First-principles data

Compound  Space group  System  Theory  Remark  Result
β-Si3N4  P63/m  P on Si's site, charge -1, P relaxed off the site, like an interstitial beside a vacancy, no free-carrier scattering, 1e20 defects/cm³, averaged over directions  PBEsol (partly with r2SCAN force constants) + T-matrix and Boltzmann transport  the same calculation in r2SCAN missed its lab check on dopants that give free carriers; this method makes the pure crystal's conductivity far too high  κ$_L$ (300 K, defect mass perturbation only) 162 W/(m·K)
(21$\bar{3}$1) twin in hcp Ru with Al atoms at the boundary  -  Ru-site substitution, solute areal density 3.21 nm⁻²  r2SCAN + Landauer transport  this method missed its lab check on pure metals' clean boundaries; may not be converged  RA_doped − RA_clean 0.183 fΩ m²; area-normalized resistance 0.950 fΩ m²; mean electron reflectance 59.0 %; specific Landauer conductance (per unit area) 0.6210 ×10¹⁵ S/m²
Si(110) with H termination away from the reaction site  -  reaction CH3* + H* → CH4(g) (recombinative desorption) at two bonded surface atoms (Si-CH3 and Si-H), surface supercell of 1.25 nm²  HSE06-D3(BJ)//r2SCAN+rVV10 with a CCSD(T) cluster correction  r2SCAN+rVV10 missed its lab check on barriers  E$_a$ from the start of the path 3.26 eV; E$_b$,rev referenced to the adsorbed products 1.41 eV
Ni-doped Σ5 (310)[001] symmetric tilt grain boundary of bcc Mo  -  1 solute atom per 0.78 nm²  RPBE  only its sign in r2SCAN was checked against measurements  Rice-Wang ΔW$_{sep}$ per solute, most favorable free-surface site on either side of the fracture (< 0 embrittling) -0.76 eV
Al at an Ru site in a-Ru$_{37}$Ta$_{37}$N$_{26}$  -  arithmetic mean over sites  r2SCAN  not checked against measurements; a learned potential made the glass; only 1 site gave a value; sites were chosen for an easy hop of the host's atom  energy gained on bringing a Ru vacancy from far away to a neighbouring site 0.50 eV; vacancy-mediated migration barrier into an adjacent Ru vacancy 1.71 eV; Q − Q$_{self}$ for the vacancy hop, with Ru as the self-diffusing atom (barrier difference less binding) -0.88 eV
polar o-phase (Pca21) ZrO$_2$ (011) film with 8 layers of metal ions and vacuum on both sides  -  polar axis ∥ c, O→N substitution on the (+) face and H⁺ added on the (−) face, 1 each per cell (38 Å²)  one-shot HSE06 on r2SCAN+rVV10 orbitals and geometries  not checked against measurements; sensitive to the arrangement of H; the k-mesh can miss a band edge  depth of the bulk conduction band minimum below the vacuum level of the positive polar face 1.44 eV; depth of the bulk conduction band minimum below the vacuum level of the negative polar face 1.23 eV
antipolar HfO$_2$ (orthorhombic, Pbca, No. 61) with cation-site occupancies of 6.25% Gd and 3.12% Ce and a compensating O-site vacancy fraction of 1.56%  -  stress-free, Hf$_{29}$Gd$_2$CeO$_{63}$ SQS supercell, one configuration  r2SCAN+rVV10  not checked against measurements  relative energy with respect to the ferroelectric Pca2_1 phase -10.5 meV per formula unit
low-density a-InGaZnO$_4$ (ρ = 4.75 g/cm³)  -  In atom (bonded to 5 O at 2.06 to 2.19 Å), defect-free, melt-quenched sample 4  r2SCAN with semicore states  such values missed their lab check, which had only other elements; a learned potential made the glass  C_Q(¹¹⁵In) 314 MHz
RuSi  Pm-3m  -  r2SCAN  not checked against measurements  Schottky defect formation energy per formula unit, non-interacting defects 0.91 eV; exchange antisite (A$_B$ + B$_A$) formation energy, defects far apart 7.55 eV; Ru Frenkel pair formation energy for well-separated defects 8.76 eV; Si Frenkel pair formation energy for well-separated defects 6.74 eV
Σ57 (227)[1-10] symmetric tilt grain boundary in bcc W  -  -  r2SCAN  this method missed its lab check  grain boundary energy 2.789 J/m^2; excess volume per unit interface area 0.35 Å
As dangling bond backed by one As atom, one Ga atom and one In atom near the Al$_2$O$_3$ interface with the As-terminated (001) face of In$_{0.5}$Ga$_{0.5}$As  -  1.3 Å into the In0.5Ga0.5As from interface 1, the upper As-terminated (001) face of In0.5Ga0.5As against Al2O3, total charge 0, reaction: As-H + H2O → As-OH + H2  r2SCAN + harmonic transition-state theory  one path at one site in one model; an end point may not be fully relaxed; more than one step, with one saddle converged; only H's modes are counted; no tunnelling; not checked against measurements  k$_H$/k$_D$ for the forward reaction at 125 °C 3.7; k$_H$/k$_D$ for the forward reaction at 400 °C 2.2
gas-phase dissociative ionization e⁻ + SiMe3(OMe) → SiMe2(OMe) + CH3⁺ + 2 e⁻  -  -  PBE0-D3(BJ)//ωB97X-D3(BJ)  not checked against measurements  0 K thermochemical threshold energy 13.82 eV
hydroxylated α-cristobalite SiO$_2$(101) (single silanols, 4.9 OH/nm²)  -  band of the Si-O stretch of OH bonded to Si (mixed with the motion of the slab's own bonds; one mode per cell) at the reacting site after the step O-HfCl3* + H2S → O-HfCl2(SH)* + HCl (earlier: HfCl4 binds at O-H and loses Cl as HCl), simulation cell of 1.6 nm²  rev-vdW-DF2  not checked against measurements; the product may have lower forms  IR intensity per cell from the dynamic dipole normal to the surface 45 km/mol
gaseous BCl3(CO)  -  -  PBE0-D3(BJ)  -  B-Cl bond length (central atom to ligand) 1.815 Å; B-C bond length (central atom to ligand) 1.633 Å; intrinsic atomic orbital charge on the central B 0.03 e; net atomic charge of the central boron atom by Bader partitioning 2.04 e
gas-phase dissociative electron attachment e⁻ + hmds → (CH3)3SiN + SiMe3⁻  -  parent molecule: bis(trimethylsilyl)aminyl radical  B2GP-PLYP-D3(BJ)//ωB97X-D3(BJ)  not checked against measurements  0 K thermochemical threshold energy 3.60 eV
NiSi  Pnma  point defect Ti$_\text{Ni}$, Δμ$_i$ ≤ 0 and vacancy E$_f$ ≥ 0 as the only bounds on the rich limits, no limits from other compounds  PBEsol on r2SCAN geometries  not checked against measurements  E$_{sol}$(Ti), Ni-rich, μ_Ti = E$_{bulk}$(Ti) 1.43 eV; E$_{sol}$(Ti), Si-rich, μ_Ti = E$_{bulk}$(Ti) 0.25 eV
free-electron attachment to gas-phase As(SH) producing the atomic arsenic anion and neutral SH  -  -  CCSD(T)//ωB97X-D3(BJ)  not checked against measurements  0 K thermochemical threshold energy 1.63 eV
reaction Cu(hfac)2* → Cu(CF3C(O)CC(CF3)O)(hfac)* + H* on Al-terminated θ-CuAl2(001) precovered with 0.5 hfac per nm²  -  1.83 nm² cell, hfac: hexafluoroacetylacetonate  r2SCAN+rVV10//rev-vdW-DF2  the same calculation in rev-vdW-DF2 missed its lab check on clean surfaces' barriers; the surface itself rearranges  transition-state energy relative to the gas-phase reactant -3.57 eV; change in transition-state energy from the clean surface, with both energies relative to the gas 0.34 eV
a-MoO$_3$ with 4.1 OH/nm² (Mo native oxide model)  -  bis(acetylacetonato)dioxomolybdenum adsorbed, supercell area of 1.46 nm²  r2SCAN+rVV10  one patch of a glass that a learned potential made  shortest adsorbate–surface O–H distance (O of the adsorbate, H of the surface) 1.57 Å; maximum Mo-O bond strain in the molecule on adsorption 4 %; q$_{Bader}$ of the adsorbed molecule 0.12 e
the intermediate in the aqueous cleavage of the Si-O bond of Si(OH)3-OC2H5 (a cluster model of deposited SiO2) by acid hydrolysis with H3O⁺  -  3 further explicit waters, etchant at 1 mol/L, associative path; at this point: adduct  ωB97M-V/SMD//B3LYP-D4  -  Si(central)–O(leaving) Wiberg index 0.43; IAO charge on the central Si atom 1.89 e; IAO-derived partial atomic charge on the O being displaced -0.56 e
molybdenum–iridium interface formed by joining the bcc Mo(110) and fcc Ir(111) surfaces  -  lowest-energy of 3 small configurations, bottom to top, 14:15 surface-cell matching, strain up to 1.1%, close-packed rows rotated 11° between crystals, ~25% of atoms randomly swapped between the two interface planes  r2SCAN  the mixing is imposed, and needn't be stable  Bader charge per area on the lower Mo (positive = electron loss) 10.6 e/nm²; Q$_{Bader}$/A of the upper Ir -10.6 e/nm²
free-standing (001) slab of antipolar orthorhombic (Pbca) HfO$_2$ with 6 cation layers  -  indices referred to a 10.0 × 5.2 × 5.0 Å cell, in-plane lattice parameters optimized, as-cut areas used, clean surfaces  r2SCAN+rVV10  not checked against measurements; the k-mesh can miss a band edge  two-surface average ionization energy (IE) 7.12 eV; mean electron affinity of the two faces 3.09 eV; calculated electronic band gap (counting any surface states) 4.03 eV
free pair of neutral chromium and cobalt atoms  -  zero of energy at infinitely separated atoms, lowest electronic state obtained  scalar-relativistic ωB97M-V  not checked against measurements  interaction energy at a separation of 1.1 Å 32.92 eV; interaction energy at a separation of 1.2 Å 18.75 eV; interaction energy at a separation of 1.3 Å 10.96 eV; interaction energy at a separation of 1.4 Å 6.814 eV; interaction energy at a separation of 1.5 Å 4.332 eV; interaction energy at a separation of 1.6 Å 2.937 eV
reaction Al(acac)(CH3)2* → Al(acac)(CH3)* + CH3* on Rh(111)  -  acac: acetylacetonate  r2SCAN+rVV10//rev-vdW-DF2  the same calculation in rev-vdW-DF2 missed its lab check; a bond is so stretched that an adsorbate may be little more than its pieces; the slab's lower magnetic state isn't used  activation barrier relative to the adsorbed reactant 0.01 eV
H$_2$SO$_4$-promoted Si–N hydrolysis of the silicon nitride model cluster Si(NH$_2$)$_3$-NH$_2$ in water  -  3 extra explicit H2O, [preassociated etchant] = 1 M, associative mechanism  LC-ωPBE-D3(BJ)/SMD//B3LYP-D4  this method missed its lab check; in ωB97M-V/SMD it lies below a neighboring minimum, so is no barrier from that side  ΔG‡(TS2, H transfer) measured from the separated reactants at 25 °C -81.0 kJ/mol
free pair of neutral chlorine and copper atoms  -  zero of energy at infinitely separated atoms, lowest electronic state obtained  scalar-relativistic r2SCAN  not checked against measurements  interaction energy at a separation of 0.5 Å 947.3 eV; interaction energy at a separation of 0.6 Å 521.0 eV; interaction energy at a separation of 0.7 Å 284.0 eV; interaction energy at a separation of 0.8 Å 161.7 eV; interaction energy at a separation of 0.9 Å 96.46 eV; interaction energy at a separation of 1 Å 59.33 eV
the aqueous conversion of [Ni(NH3)3(H2O)3]²⁺ (octahedral, triplet) to [Ni(NH3)3(H2O)2]²⁺ (square pyramidal, triplet)  -  balanced by liquid water  LC-ωPBE-D3(BJ)/SMD//B3LYP-D4 with no outer waters  not checked against measurements  ΔG° at 25 °C 15.8 kJ/mol
amorphous oxide of In and Ga in the atomic ratio 3:1  -  In atom (bonded to 5 O; 3.06 Å from the defect) at an O vacancy holding two H (charge 0; as two H on metals; the missing O was bonded to 1 In and 2 Ga; nearest metals Ga at 1.8 Å, In at 2.2 Å, Ga at 2.5 Å, Ga at 2.9 Å and Ga at 3.5 Å)  HSE06 on r2SCAN geometries  such values missed their lab check, which had only other elements; a learned potential made the glass  C_Q(¹¹⁵In) 246 MHz
V_O defect in amorphous In-Ga-Zn oxide, In/Ga/Zn = 1/2/1  -  N = 171 atoms, sample 1  HISS + transition-state theory with r2SCAN prefactors  a learned potential made the glass; not checked against measurements  Arrhenius activation energy of the defect diffusivity (q = +2, 100–400 °C) 1.48 eV; log10 of the frequency factor D$_0$ for diffusion in cm²/s, charge +2, 100–400 °C -1.1
pristine α-Al$_2$O$_3$(0001)  -  C atom (in C6H18N3Zr; bonded to 3 H and N; C-N 1.45 Å) of reacted ZrCp(NMe2)3 (split into C6H18N3Zr (on Al and O) and C5H5 (on Al)), adsorbed at a surface density of 0.73 × 10¹⁴ per cm²  r2SCAN+rVV10  other products may be lower  shortest C–H bond length 1.09 Å; maximum C–H bond length 1.10 Å; vertical position with respect to the top non-H surface atom prior to adsorption 2.8 Å
HfCl4 adsorbed on a free monolayer of WS2  -  coverage 0.72 per nm², intact  HSE06-D3//r2SCAN+rVV10  not checked against measurements  adsorption energy (negative if bound) -0.79 eV
non-crystalline In–Ga–Zn oxide with [In]:[Ga]:[Zn] = 5:1:3  -  Zn atom (bonded to 4 O; 2.31 Å from the defect) at an O vacancy holding two H (charge +2; as one H on metal and a hydroxyl; the missing O was bonded to 2 In and 1 Zn; nearest metals In at 2.0 Å, In at 2.1 Å, Zn at 2.3 Å, In at 3.2 Å and Zn at 3.3 Å)  HSE06 on r2SCAN geometries  such values missed their lab check; a learned potential made the glass  ⁶⁷Zn NQCC (C_Q) 20.9 MHz